First-principles data

PBE+D3(BJ) run on tellurium-I finished: shear modulus (Hill average) = 25.84 GPa, Young's modulus (Hill average) = 63.44 GPa, elastic constant C11 = 59.62 GPa, elastic constant C12 = 12.67 GPa, elastic constant C13 = 34.88 GPa, elastic constant C33 = 89.61 GPa [measured: shear modulus 16 GPa (trigonal), Young's modulus 41 GPa, C11 34.4 GPa (trigonal, single crystal, 298 K), C12 9.1 GPa (single crystal), C13 24.9 GPa (trigonal, single crystal, constant electric field), C33 70 GPa (trigonal, single crystal)]
PET-OMat-S (machine-learned potential) run on CdMg3O4 (space group Cm) finished: shear modulus (Hill average) = 37.64 GPa, Young's modulus (Hill average) = 101.0 GPa, Poisson's ratio (Hill average) = 0.341, longitudinal speed of sound in a polycrystal = 6.336 km/s, transverse speed of sound in a polycrystal = 3.114 km/s, elastic Debye temperature = 439.0 K
PET-OMat-S (machine-learned potential) run on monoclinic Ta3NiSi4 (space group Pm) finished: shear modulus (Hill average) = 65.10 GPa, Young's modulus (Hill average) = 173.9 GPa, Poisson's ratio (Hill average) = 0.335, longitudinal speed of sound in a polycrystal = 5.109 km/s, transverse speed of sound in a polycrystal = 2.543 km/s, elastic Debye temperature = 346.6 K
MACE-MPA-0 (machine-learned potential) run on hexagonal Hf3Co3Ge2Si (space group P-6) finished: shear modulus (Hill average) = 86.36 GPa, Young's modulus (Hill average) = 222.4 GPa, elastic constant C11 = 258.1 GPa, elastic constant C12 = 111.9 GPa, elastic constant C13 = 142.8 GPa, elastic constant C33 = 261.7 GPa